DFT results

Task: estimate the DFT (PBEsol) result for CoAl (R-3m) (no spin) (remark: doubtful: it includes the strain energy of another functional's geometry).
Answer: total energy with respect to the ferromagnetically initialised solution 10.25 meV per Co atom

Task: estimate the LDA (VWN) result for Co1 H3 Zr1 (Cmcm) (AFM stacking of FM (001) layers) (remark: doubtful: it includes the strain energy of another functional's geometry).
Answer: total energy with respect to the ferromagnetically initialised solution -0.94 meV per Co atom

Q: What does DFT (PBEsol) give for C1 Co3 Zn1 (Pm$\bar{3}$m) (NSP calculation)?
A: The total energy with respect to the ferromagnetically initialised solution is 10.41 meV per Co atom.

Task: estimate the r2SCAN+rVV10 result for CoSO4 (Cmcm) (no spin) (remark: doubtful: it includes the strain energy of another functional's geometry).
Answer: total energy with respect to the ferromagnetically initialised solution 1597 meV per Co atom

Q: What does DFT (PBE) give for Co (Fm-3m) (spins alternating (001) planes) (remark: doubtful: it includes the strain energy of another functional's geometry)?
A: The total energy with respect to the ferromagnetically initialised solution is 181.5 meV per Co atom.

Task: estimate the PBEsol+U result for CdCoF4 (Cmmm) (spins alternating (001) planes) (remark: doubtful: it includes the strain energy of another functional's geometry).
Answer: total energy with respect to the ferromagnetically initialised solution -4.48 meV per Co atom

Task: estimate the rSCAN result for L10 CoPt (P4/mmm) (spins alternating (001) planes) (remark: doubtful: it includes the strain energy of another functional's geometry).
Answer: total energy with respect to the ferromagnetically initialised solution 26.72 meV per Co atom

Q: What does PBE+U give for LaCoO$_3$ (lanthanum cobalt oxide) (Imma) (NSP calculation) (remark: doubtful: it includes the strain energy of another functional's geometry)?
A: The total energy with respect to the ferromagnetically initialised solution is 23.70 meV per Co atom.

Q: What does DFT (PBEsol) give for Ag3 Co3 Sn2 (R3m) (AFM stacking of FM (10$\bar{1}$0) layers) (remark: doubtful: it includes the strain energy of another functional's geometry)?
A: The total energy with respect to the ferromagnetically initialised solution is -2.90 meV per Co atom.

Task: estimate the BLYP result for CoAg2Al3 (P3m1) (no spin) (remark: doubtful: it includes the strain energy of another functional's geometry).
Answer: total energy with respect to the ferromagnetically initialised solution 64.49 meV per Co atom

Q: What does revPBE give for CoAg (P-6m2) (spins alternating (10-11) planes) (remark: doubtful: it includes the strain energy of another functional's geometry)?
A: The total energy with respect to the ferromagnetically initialised solution is 218.7 meV per Co atom.

Task: estimate the DFT-LDA result for Co2Si (Pnma) (no spin) (remark: doubtful: it includes the strain energy of another functional's geometry).
Answer: total energy with respect to the ferromagnetically initialised solution 2.82 meV per Co atom

Q: What does PW91+U give for Ag2 Co1 O4 Sn1 (C2/m) (AFM stacking of FM (001) layers) (remark: doubtful: it includes the strain energy of another functional's geometry)?
A: The total energy with respect to the ferromagnetically initialised solution is -4.03 meV per Co atom.

Task: estimate the DFT-LDA result for ordered Co$_2$Si$_{0.75}$Ge$_{0.25}$ (Pm) (AFM stacking of FM (010) layers) (remark: doubtful: it includes the strain energy of another functional's geometry).
Answer: total energy with respect to the ferromagnetically initialised solution -3.01 meV per Co atom

Task: estimate the DFT-LDA result for clinopyroxene cobalt metagermanate (NSP calculation) (remark: doubtful: it includes the strain energy of another functional's geometry).
Answer: total energy with respect to the ferromagnetically initialised solution 42.45 meV per Co atom

Q: What does PBE+U give for Cd1 Co1 O2 (Pmc2$_1$) (AFM stacking of FM (001) layers) (remark: doubtful: it includes the strain energy of another functional's geometry)?
A: The total energy with respect to the ferromagnetically initialised solution is -27.88 meV per Co atom.